Computed values

When the reaction TiCl4 → TiCl3* + Cl* at a full inhibitor layer of (dimethylamino)trimethylsilane (bound by SiMe3(NMe2) → SiC5H14N* + ½ H2; 1.9 per nm²), less one molecule per cell, on bare Ru(0001) slab (1.57 nm² cell) is calculated with r2SCAN+rVV10 (remark: an unconfirmed saddle), the reacting Ti···Cl separation at the transition state is 2.72 Å, the reacting Ti···Ru separation at the transition state is 2.81 Å and the reacting Cl···Ru separation at the transition state is 2.82 Å.